Computed values

When the reaction MoCl5 → MoCl4* + Cl* at a full inhibitor layer of hexafluoroacetylacetone (enol) (bound by Hhfac → C5HO2F6* + ½ H2; 2.6 per nm²) on clean (110) facet of Mo (cell footprint 1.54 nm²) is calculated with rev-vdW-DF2//r²SCAN+rVV10 (remark: not checked against measurements; its electronic state is in doubt), the reaction energy (from the separated reactants to the adsorbed products) is -0.73 eV.
We ran HSE06-D3(BJ)//r²SCAN+rVV10 on the reaction HfCpCl3 → Hf(C5H5)Cl2* + Cl* (HfCpCl3 = trichloro(cyclopentadienyl)hafnium) on amorphous HfO2 with 6.7 OH per nm² (1.19 nm² cell) (remark: not checked against measurements; one patch of a glass that a learned potential made) and found that its reaction energy (from the separated reactants to the adsorbed products) is -2.33 eV.
We ran rev-vdW-DF2//r²SCAN+rVV10 on the etch step *RuF4 + *F → RuF5(g) (the Ru is an adatom, and takes F from the terrace) on (0001) surface of ruthenium carrying 1.0 F per nm² on the terrace (simulation cell with a 1.01 nm² cross-section parallel to the surface) (remark: not checked against measurements; its electronic state is in doubt; other bonds change too) and found that its reaction energy (to the adsorbed products, before desorption) is 0.06 eV.
We ran ωB97M-V//r²SCAN+rVV10 on the reaction HfCp(NMe2)3 → Hf(C5H5)(NMe2)2* + NMe2* (opening one of the surface's Si-O bonds; HfCp(NMe2)3 = (cyclopentadienyl)tris(dimethylamido)hafnium) on a-SiO2 (4.1 Si-CH3/nm²) (cell footprint 1.45 nm²) (remark: not checked against measurements; may include the release of crowding strain; one patch of a glass that a learned potential made; the slab may have a lower form) and found that its reaction energy (from the separated reactants to the adsorbed products) is -0.64 eV.